{"compound": "BaAuGa2", "space_group": "Cmcm", "system": "on the lattice of BaCuGa2", "method": "PET-OMAD-S (machine-learned potential)", "bulk elastic modulus [GPa]": 71}
{"compound": "ordered Ga0.8Al0.2As", "space_group": "I-4", "method": "MACE-MPA-0 (machine-learned potential)", "bulk elastic modulus [GPa]": 68}
{"compound": "NaCdF3", "space_group": "R3c", "system": "on the lattice of NaHgF3", "method": "DFT (PBEsol)", "bulk elastic modulus [GPa]": 45}
{"compound": "Ca2NiZn2", "space_group": "Immm", "method": "PET-OMat-S (machine-learned potential)", "bulk elastic modulus [GPa]": 45}
{"compound": "Mg2SiTe4", "space_group": "I-42m", "method": "SevenNet-l3i5+D3(BJ) (machine-learned potential)", "bulk elastic modulus [GPa]": 27}
{"compound": "ordered W0.375Mo0.625", "space_group": "Imm2", "method": "DFT (PBEsol)", "bulk elastic modulus [GPa]": 297}
{"compound": "Hf2FeN", "space_group": "P6_3/mmc", "method": "PET-OMat-S (machine-learned potential)", "bulk elastic modulus [GPa]": 151}
{"compound": "Hg6S2SeTe3", "space_group": "P3m1", "method": "Stillinger-Weber (force field)", "bulk elastic modulus [GPa]": 49}
{"compound": "InScBi", "space_group": "P4/nmm", "method": "MACE-MPA-0 (machine-learned potential)", "bulk elastic modulus [GPa]": 37}
{"compound": "IrAuCd2In2", "space_group": "P4/mmm", "method": "MACE-MPA-0 (machine-learned potential)", "bulk elastic modulus [GPa]": 64}
{"compound": "BiAlO3", "space_group": "P21/m", "method": "MACE-MPA-0 (machine-learned potential)", "bulk elastic modulus [GPa]": 74}
{"compound": "Hg3STe2", "space_group": "P3m1", "system": "on the lattice of Cd3STe2", "method": "DFT (PBEsol)", "bulk elastic modulus [GPa]": 49}
{"compound": "WCo4Cu", "space_group": "F-43m", "method": "SevenNet-l3i5 (machine-learned potential)", "bulk elastic modulus [GPa]": 298}
{"compound": "ordered LaP0.2As0.8", "space_group": "Immm", "method": "PET-MAD-S 1.6 (machine-learned potential)", "bulk elastic modulus [GPa]": 61}
{"compound": "RuCu2Al3", "space_group": "P-3m1", "method": "DFT (PBEsol)", "bulk elastic modulus [GPa]": 161}
{"compound": "Hf3TiBi2As2", "space_group": "P3m1", "method": "DFT (PBEsol)", "bulk elastic modulus [GPa]": 112}